BaCu2O(AsO4) (P212121, #19) | r²SCAN | E_f -1.57 eV/atom
Mn2Cr5SbO12 (P-3m1, #164) | r2SCAN+U | E_f -2.20 eV/atom
TaSeCl (C2/m, #12) | vdW-DF-cx | E_f -1.07 eV/atom
Ag8ZnGa7O16 (R-3m, #166) | r²SCAN | E_f -1.34 eV/atom
Ca3Sn2GeTe6 (P-3m1, #164) | HSE06+D3 | E_f -1.01 eV/atom
PbRh4O8 (R-3m, #166) | r²SCAN | E_f -0.91 eV/atom
CaY2O4 (Pnma) | r²SCAN | E_f -3.62 eV/atom
AlRuO3 (R32, #155) | r²SCAN | E_f -2.09 eV/atom
HfNbB2 (Cmcm, #63) | r²SCAN | E_f -0.75 eV/atom
MoRu (P-3m1, #164) | r²SCAN | E_f 0.14 eV/atom
ZnTi4Se8I (R3m) | r2SCAN+rVV10 | E_f -1.11 eV/atom
CoOs2Au2Al4 (I4mm, #107) | r²SCAN | E_f -0.43 eV/atom